formula & symmetry & case & theory & remark & result \\
\hline
SiMe3(OEt) adsorbed on 4H-SiC(0001), with one OH on each top Si atom & - & coverage 1.02 per nm², intact & r2SCAN+rVV10 & an idealized termination & net charge of the adsorbed species by Bader partitioning 0.03 e; adsorption-induced vacuum level shift -0.42 eV \\
the gas-phase reaction BMe2(NEtMe) → BMe2 + NEtMe & - & - & PBE0-D3(BJ) & not checked against measurements & BDE at 298 K 494.5 kJ/mol; entropy of reaction at 298 K and 1 bar 201 J/(mol K) \\
In$_{2}$O$_{3}$ in the amorphous state & - & In atom (with a share of the trapped electrons; neighbours O at 2.08, 2.11, 2.19 and 2.45 Å; nearest metal In at 2.73 Å; 3.54 Å from the defect) at interstitial H (charge -1; as a hydroxyl; nearest metals In at 2.6 Å, In at 2.7 Å, In at 2.8 Å, In at 2.9 Å and In at 3.0 Å) & r²SCAN & such values missed their lab check, which had only other elements; a learned potential made the glass; metals trap two of the electrons, and in HSE06 such forms are almost never as stable as charge +1; includes a lasting rearrangement of the glass & indium-115 quadrupolar coupling C_Q -292 MHz; η (EFG) 0.48 \\
gas-phase negative ion formation via e⁻ + SiHFCl → SiHF + Cl⁻ & - & - & ωB97M-V//ωB97X-D3(BJ) & not checked against measurements & 0 K thermochemical limit for the reaction -0.32 eV \\
bare W(110) surface & - & reaction [C5H7O2]* + MoCl5 → Cl* + [C5H7O2]MoCl4* at a full inhibitor layer of acetylacetone (enol) (bound by Hacac → C5H7O2* + ½ H2; 2.7 per nm²), 1.48 nm² cell & rev-vdW-DF2//r2SCAN+rVV10 & not checked against measurements; other bonds change too & ΔE$_{rxn}$ (separated reactants → adsorbed products) -1.41 eV \\
pristine Si(001)(2×1) & - & band of the antisymmetric Si-H stretch of SiH2 bonded to two Si (one mode per cell) at the reacting site after the step SiH2(g) → SiH2* (at the two atoms of one dimer (bare Si and bare Si)), 2.4 nm² cell & GGA-PBEsol & not checked against measurements; the product may have lower forms; rough, from few k-points & IR intensity per cell summed over both in-plane directions 79 km/mol \\
a-InGaZnO (In:Ga:Zn = 2:3:1) & - & Ga atom (bonded to 4 O; 2.32 Å from the defect) at an O vacancy (charge +2; the missing O was bonded to 1 In and 2 Ga; nearest metals In at 2.1 Å, Ga at 2.3 Å, Ga at 2.5 Å, Ga at 2.6 Å and Ga at 3.5 Å) & r²SCAN & such values missed their lab check; a learned potential made the glass; the sign means little, as η is near 1 & gallium-71 quadrupolar coupling C_Q 16.3 MHz; η (EFG) 0.91 \\
bare Ru(0001) surface & - & reaction Ru(tmm)(CO)3 → C7H5O3Ru* + H* (by C-H scission; Ru(tmm)(CO)3 = tricarbonyl(trimethylenemethane)ruthenium) at a full inhibitor layer of hexanethiol (bound by HexSH → C6H13S* + ½ H2; 5.7 per nm²), 1.57 nm² cell, gas at 10 Pa & transition-state theory on rev-vdW-DF2//r2SCAN+rVV10 & not checked against measurements; from a constrained structure, not a true saddle; the final products' energy is unknown; the inhibitors move aside, over an unknown barrier; with estimated vibrations & log₁₀ of the net reaction rate per surface site (s⁻¹) at 150 °C, side reactions ignored -47.7; log₁₀ of the net reaction rate per surface site (s⁻¹) at 250 °C, side reactions ignored -38.9; log₁₀ of the net reaction rate per surface site (s⁻¹) at 350 °C, side reactions ignored -32.8 \\
O-vacancy defect near the interface of an amorphous Al$_{2}$O$_{3}$ film on amorphous SiO$_{2}$ & - & 0.6 Å into the amorphous Al2O3 from interface 1 & TASK & one site in one model; a metastable level in HSE06; the same calculation in HSE06 missed its lab check & (+1/0) charge transition level above the a-Al$_{2}$O$_{3}$ VBM 1.49 eV \\
*CH$_{3}$C(CH$_{2}$)(CH$_{3}$)N → *CH$_{3}$C(CH$_{2}$)CH$_{3}$ + *N on TaSi$_{2}$(10-12) (Si-terminated) & - & - & harmonic transition-state theory on optB88-vdW//rev-vdW-DF2 & the same calculation in rev-vdW-DF2 missed its lab check on barriers; the surface itself rearranges; the barrier may be far too high, as the path may not begin at the reactant's lowest pose & log10(k$_{f}$/s⁻¹) at 200 °C 6.8; log10(k$_{f}$/s⁻¹) at 300 °C 8.1; log10(k$_{f}$/s⁻¹) at 400 °C 9.0; lg(k$_{rev}$/s⁻¹) at 300 °C, site-normalised, unit coverages 9.0 \\
epsilon-Cu3Sn & Pmmn & averaged over orientations, single crystal with fully diffuse surfaces, with the a axis shorter than b & r2SCAN + a Boltzmann size-effect model & not checked against measurements; its bulk resistivity comes from a calculation that missed its lab check & 295 K resistivity of a square nanowire, 5 nm × 5 nm cross-section 25.2 μΩ·cm; 295 K resistivity of a square nanowire, 10 nm × 10 nm cross-section 15.7 μΩ·cm; 295 K resistivity of a square nanowire, 20 nm × 20 nm cross-section 10.8 μΩ·cm; 295 K resistivity of a square nanowire, 50 nm × 50 nm cross-section 7.88 μΩ·cm \\
unsupported 12-cation-layer Hf$_{0.5}$Zr$_{0.5}$O$_{2}$ (001) slab cleaved from the monoclinic P21/c phase & - & Hf and Zr in alternate planes, bare & one-shot HSE06 on r2SCAN+rVV10 orbitals and geometries & not checked against measurements; the k-mesh can miss a band edge & electron affinity χ referenced to the bulk CBM on the side with the higher vacuum level 3.03 eV; electron affinity χ of the lower-E$_{vac}$ face, referenced to the bulk conduction band minimum 2.74 eV \\
a-InGaZnO (In:Ga:Zn = 2:1:1) & - & Zn atom (bonded to 4 O; 2.68 Å from the defect) at an O vacancy (charge +2; the missing O was bonded to 1 In, 1 Ga and 2 Zn; nearest metals Zn at 1.9 Å, Ga at 2.0 Å, In at 2.0 Å, Zn at 2.7 Å and Zn at 3.7 Å) & r²SCAN & not checked against measurements; a learned potential made the glass; includes a lasting rearrangement of the glass; without the cell's charged background, about 0.2 eV higher per unit of positive charge; with the core hole its sign may differ & ΔE$_{B}$(Zn 1s, initial state) with respect to the pristine-film Zn average 0.39 eV; Zn 1s binding energy shift in the initial-state approximation, relative to the same atom without the defect 0.28 eV \\
isolated Ar⁰–Kr⁰ atom pair & - & lowest electronic state found, relative to the separate atoms & scalar-relativistic PBE0 & the same calculation in r2SCAN missed its lab check on noble gases' repulsion below 80 eV & V(r = 1.8 Å) 11.25 eV; V(r = 2 Å) 6.094 eV; V(r = 2.2 Å) 3.219 eV; V(r = 2.4 Å) 1.660 eV; V(r = 2.6 Å) 0.835 eV; V(r = 2.8 Å) 0.409 eV \\
a-InGaZnO (In:Ga:Zn = 1:2:1) & - & Zn atom (bonded to 4 O; to 5 O without the defect; 2.34 Å from the defect) at an O vacancy holding two H (charge +2; as one H on metal and a hydroxyl; the missing O was bonded to 1 In, 2 Ga and 1 Zn; nearest metals Ga at 1.7 Å, Ga at 2.2 Å, In at 2.4 Å, Zn at 2.5 Å and Zn at 3.6 Å) & r²SCAN & such values missed their lab check; a learned potential made the glass & ⁶⁷Zn quadrupole coupling constant (C_Q) 25.0 MHz; η (EFG) 0.79 \\
rutile MgF$_{2}$ & No. 136 & As substitutional on Mg & r2SCAN with HSE06 band edges & - & ZPL position for hole capture by a center of charge 0 6.08 eV; reorganization energy for hole capture by the q = 0 defect 2.22 eV; mean phonon energy E$_{ph}$ for capture of a hole by the 0 charge state 46 meV; HR factor S, lower limit (h⁺ capture, charge state 0) 48.3; classical energy barrier for hole capture by multiphonon emission at charge 0 1.68 eV; free-to-bound emission linewidth at 300 K (hole capture in charge state 0) 0.89 eV \\